Simulation summary

When a freestanding 1.07-nm-thick (0001)-oriented thin film of ruthenium (Ru) (No. 194) (5 atomic planes, ordered array of 7.9 O adatoms per nm² on the upper surface) is calculated with r²SCAN (remark: this method missed its lab check on elements' work functions), the average work function of the top and bottom surfaces is 5.38 eV.
When one Xe atom in borophosphosilicate glass (BPSG) with 3 B and 2 P atoms per 14 Si atoms (Si28B6P4O75 cell) (at one supercell's bottleneck, with a closest Xe–O contact of 2.83 Å and its centre 1.57 Å from the nearest atom of the empty host) is calculated with rev-vdW-DF2 on r²SCAN+rVV10 geometries (remark: not checked against measurements; the glass is a bond-switching model; a lower path may be missing), the permeation activation energy EP (maximum along the most favorable pathway through the glass, measured from the free gas) is 2.33 eV and the ETS − E_min for diffusion (TS: highest point of the easiest path through the glass, min: lowest-energy site) is 2.28 eV.
When the etch step *MoF2 + *F → MoF3(g) (the Mo is an adatom, and takes F from the terrace) on Mo(110) with a terrace F density of 3.6 per nm² (in-plane supercell area: 1.12 nm2) is calculated with RPBE//r²SCAN+rVV10 (remark: not checked against measurements; a structure isn't fully relaxed; its electronic state is in doubt; the open-shell product is less sure), the E_des of the gaseous product is 2.67 eV.
When the solid phase of Ir4F20 (molecular crystal, sp. gr. P21/c, Z(primitive) = 2, assumed isotypic with the Rh analogue) is calculated with PBE0-D4//rev-vdW-DF2 (remark: the same calculation in rev-vdW-DF2 missed its lab check on differences between like compounds; melting and decomposition are ignored; the crystal's vibrations may need more k-points), the decimal logarithm of the saturated vapour pressure in Pa at 25 °C is 0.4, the decimal logarithm of the saturated vapour pressure in Pa at 50 °C is 1.8, the decimal logarithm of the saturated vapour pressure in Pa at 100 °C is 4.0, the decimal logarithm of the saturated vapour pressure in Pa at 150 °C is 5.7 and the sublimation temperature at 1 Torr vapor pressure is 330 K.
We ran PBE0-D3(BJ) on gaseous [Bi(OH)3]2 and found that its r_min(Bi–O), centre to ligand is 2.034 Å, its r_max(Bi–O), central atom to ligand is 2.658 Å, its q_IAO of the central Bi is 1.51 e, its Bader partial charge on the Bi centre is 1.87 e and its distance between the two central atoms is 3.806 Å.
When the reaction O-[C3H9Si]* + MoO2Cl2 → O-MoO2Cl* + [C3H9Si]Cl at a full inhibitor layer of hexamethyldisilazane (bound by SiMe3(NHSiMe3) + H* → SiC3H9* + SiC3H11N; 2.7 per nm²), less one molecule per cell, on amorphous Al2O3 surface with an OH density of 7.2 nm⁻² (1.11 nm² surface unit cell, gas-phase pressure of 10 Pa) is calculated with transition-state theory on rev-vdW-DF2//r²SCAN+rVV10 (remark: not checked against measurements; one patch of a glass that a learned potential made; the slab has a lower form; with estimated vibrations), the log10 k_fwd (k_fwd in s⁻¹, adsorbed reactant) at 400 °C is 2.0.
We ran r²SCAN-D4//ωB97X-D3(BJ) on HfI4 + CH3 → HfI3 + CH3I (abstraction, gas phase) (remark: the same calculation in ωB97M-V missed its lab check on transition metals' reaction enthalpies; strong spin-orbit coupling is left out) and found that its ΔHr(T = 298 K) is 126.5 kJ mol⁻¹.
We ran harmonic transition-state theory on r²SCAN+rVV10//rev-vdW-DF2 on the surface reaction CH2CCH2* → CH2CCH* + H* on the Si-terminated MnP-type RhSi(011) surface (axes b < a < c) (remark: the same calculation in rev-vdW-DF2 missed its lab check on barriers) and found that its log10(kf/s⁻¹) at 200 °C is 3.1, its log10(kf/s⁻¹) at 300 °C is 4.9, its log10(kf/s⁻¹) at 400 °C is 6.1, its log10(k_rev/s⁻¹) at 300 °C, per site at unit coverages is 6.9 and its base-10 logarithm of the reactive sticking coefficient at 300 °C is 0.0.
We ran RPBE//rev-vdW-DF2 on the reaction Hf(NH2)Cl2* → HfCl2* + NH2* on Hf/N-terminated HfN(100) (remark: this method puts whole depositions too far uphill; the program warned about an electronic state) and found that its ΔEr (each adsorbed species calculated separately) is 0.44 eV.
When aqueous Ge–Ge bond scission in the Ge model cluster Ge(GeH3)(OH)2–GeH3 by NH3 (3 additional explicit water molecules, 1 M etchant, direct pathway without adduct formation) is calculated with ωB97M-V/SMD//B3LYP-D4 (remark: this method missed its lab check), the G(reactant complex) − G(separated reactants) at 25 °C is 20.0 kJ mol⁻¹, the relative Gibbs free energy of TS1 (Ge-N bond making, Ge-Ge bond breaking, 25 °C, separated reactants = 0) is 120.6 kJ mol⁻¹, the relative Gibbs energy ΔG of the intermediate (bond cleaved, incoming group bound to the central atom, 25 °C, separated reactants as zero) is 116.8 kJ mol⁻¹, the Gibbs free energy of the second transition state (H transfer) relative to the separated reactants at 25 °C is 131.7 kJ mol⁻¹ and the Gibbs free energy of the product complex relative to the separated reactants at 25 °C is 23.0 kJ mol⁻¹.
When the transition state of the gas-phase silylation CoCp2 + SiH4 → Co(SiH3)Cp + CpH (doublet path) is calculated with ωB97X-D3(BJ), the imaginary frequency ν‡ (absolute value) is 1118 cm-1, the Co–H distance for the extra bond between the two reactants is 1.62 Å, the Mayer bond order of the additional Co–H bond between the two reactants is 0.37, the Hirshfeld charge of the first reactant fragment is 0.07 e and the spin density summed over the first reactant's atoms is 1.05.
When the aqueous oxidation of the Si-Sn bond of SiH3-SnH3 (a cluster model of SiGeSn) by HO2⁻ (3 further explicit waters, etchant at 1 mol/L, multistep oxidation) is calculated with ωB97M-V/C-PCM//B3LYP-D4 (remark: this method missed its lab check), the G(reactant complex) − G(separated reactants) at 25 °C is 27.4 kJ mol⁻¹, the Gibbs energy of activation Δ‡G for TS1 measured from the isolated reactants (formation of the Si-O bond, 25 °C) is 26.5 kJ mol⁻¹, the Gibbs free energy of the intermediate (adduct) relative to the separated reactants at 25 °C is 9.4 kJ mol⁻¹, the Gibbs free energy of TS2 (Sn–O bond formation, Si–Sn and O–O bond cleavage, H transfer) relative to the separated reactants at 25 °C is 30.3 kJ mol⁻¹ and the Gibbs free energy of the product complex relative to the separated reactants at 25 °C is -404.4 kJ mol⁻¹.
When initially bare Ni(100), after adsorbing 1.0 N per nm² (0.96 nm² cell) is calculated with rev-vdW-DF2//r²SCAN+rVV10 (remark: its electronic state is in doubt; r2SCAN+rVV10 missed its lab check on level shifts), the work function Φ is 5.26 eV and the ΔΦ relative to the unmodified surface is 0.06 eV.
We ran r²SCAN-D4//ωB97X-D3(BJ) on an intermediate of the gas-phase ligand exchange Ir(acac)(CO)2 + SiH(CH3)3 → IrH(CO)2 + Si(CH3)3(OC(CH3)(CHC(CH3)(O))) (singlet, whose only reacting bonds are the old Ir-O and the new Ir-H; acac: acetylacetonate) (remark: not checked against measurements) and found that its relative enthalpy at 298 K (vs. separated reactants) is -33.5 kJ mol⁻¹.
We ran r²SCAN+rVV10 on Cl/Cu(100) with 11.8 Cl atoms nm⁻² adsorbed on the originally clean surface (in-plane supercell area: 1.01 nm2) (remark: a rebuilt layer, which a real surface needn't reach) and found that its avg. Bader partial charge prior to modification, surface Cu binding 2 added Cl is -0.02 e, its mean net atomic charge (Bader) after modification, surface Cu with 2 added Cl neighbours is 0.29 e, its mean d(Cu–Cu) of intact back bonds, pre-modification, surface Cu receiving 2 added Cl is 2.498 Å and its mean Cu–Cu back-bond length after modification, intact back bonds of surface Cu bonded to 2 added Cl is 2.529 Å.
When the reaction SiHCl3(g) → SiCl3* + H* (dissociative adsorption) at neighbouring atoms of two dimers in one row (bare Si and bare Si) on clean Si(001)-(2×1) surface (2.36 nm² simulation cell) is calculated with rev-vdW-DF2//r²SCAN+rVV10 (remark: not checked against measurements; the path was followed in a higher electronic state), the E(product) − E(separated reactants) is -2.02 eV.
When the gas-phase oxidative addition Ir(acac)(CO)2 + SiH2Cl2 → IrH(SiHCl2)(acac)(CO)2 (acac: acetylacetonate) is calculated with r²SCAN-D4//ωB97X-D3(BJ) (remark: the same calculation in ωB97M-V missed its lab check on transition metals' reaction enthalpies), the ΔHr(T = 298 K) is -50.3 kJ mol⁻¹.
We ran r²SCAN on chlorine incorporated in place of oxygen in an amorphous In-Ga-O network (In-to-Ga ratio of 1 to 2) (where the host O had bonds of 1.82 Å to Ga and 2.10 and 2.21 Å to In, Fermi level at the bottom of the conduction band, with respect to 1/2 Cl2 and 1/2 O2) (remark: a learned potential made the glass; not checked against measurements; one site in one model; includes a lasting rearrangement of the glass) and found that its defect formation energy, q = -1 is 2.64 eV.
We ran rev-vdW-DF2 on HCOO on F-precovered Ir(111) (13.6 F/nm²) (periodic surface cell of 1.03 square nanometres) (remark: this method missed its lab check on clean surfaces) and found that its E_form (ref. H2O(g), CH4(g), H2(g)) is 0.44 eV and its E_ads − E_ads(clean surface), positive if weaker is -0.67 eV.
We ran LAK + Boltzmann transport with a constant mean free path on CaIn (I4/mmm) (r2SCAN structure) (remark: the same calculation in r2SCAN missed its lab check; a component's sign depends on the scattering that is assumed; so anisotropic that a polycrystal's value can lie far from the mean) and found that its ordinary RH (B ∥ a, B → 0, 295 K) is 2.07 ×10⁻¹⁰ m³/C, its ordinary weak-field Hall coefficient at 295 K with the field along the c axis (negative for electron-like carriers) is 5.17 ×10⁻¹⁰ m³/C and its ordinary RH at 295 K (low-field limit, directional average, negative if electron-like) is 3.10 ×10⁻¹⁰ m³/C.
When the etch step (*Ge)3GeH + HCl(g) → (*Ge)3GeCl + H2(g) (HCl replacing H) on Ge(111), with one H on each top Ge atom (1.25 nm² cell) is calculated with transition-state theory on HSE06-D3(BJ)//r²SCAN+rVV10 with a CCSD(T) cluster correction (remark: r2SCAN+rVV10 missed its lab check on barriers), the log10 reaction rate (s⁻¹ per free site, from gas, 1 Torr, 25 °C) is -20.0, the log10 reaction rate (s⁻¹ per free site, from gas, 1 Torr, 250 °C) is -9.7, the log10 reaction rate (s⁻¹ per free site, from gas, 1 Torr, 600 °C) is -4.1 and the log10 of the rate constant in s⁻¹ for reaction from the adsorbed state at 25 °C is -13.1.
We ran PBEsol on HSE06 geometries on C replacing O (C_O) in α-quartz silica (charge +1, spin 1/2, about C1 symmetry, nucleus: Si with 3 O at 1.61 to 1.64 Å and 1 C at 1.85 Å, 1.85 Å from the atom with the most spin) (remark: this charge is never the stable one; the isotropic part lacks core polarization) and found that its isotropic hyperfine constant a(²⁹Si) is 24.7 MHz and its silicon-29 dipolar hyperfine coupling constant (A∥ − A_iso)/2 is -2.64 MHz.
We ran rev-vdW-DF2//r²SCAN+rVV10 on CH4 adsorbed on a bare amorphous InGaZnO4 slab (molecularly adsorbed at 0.86 per nm²) (remark: not checked against measurements; one small patch, and a learned potential made the glass) and found that its adsorption energy, negative when adsorption is favourable is -0.28 eV.
When a freestanding 1.82-nm-thick (110)-oriented thin film of nickel monoaluminide (NiAl) (No. 221) (9 atomic planes, ordered array of 8.6 H adatoms per nm² on the upper surface) is calculated with r²SCAN, the perpendicular offset Δz of H above the highest-lying atom of the film is 0.89 Å, the closest contact distance from adsorbed hydrogen to any nickel atom is 1.71 Å and the closest contact distance from adsorbed hydrogen to any aluminum atom is 2.05 Å.